Computed values

* a-InGaZnO₄, Ga atom (bonded to 3 O and 1 H; to 4 O without the defect; 1.75 Å from the defect) at an O vacancy holding two H (charge +2; as one H on metal and a hydroxyl; the missing O was bonded to 2 Ga and 1 Zn; nearest metals Ga at 1.8 Å, Ga at 1.9 Å, Zn at 2.5 Å, Zn at 3.9 Å and Ga at 3.9 Å): DFT-r2SCAN (remark: such values missed their lab check; a learned potential made the glass) quadrupole coupling C_Q of ⁷¹Ga 26.8 MHz, field-gradient asymmetry η 0.82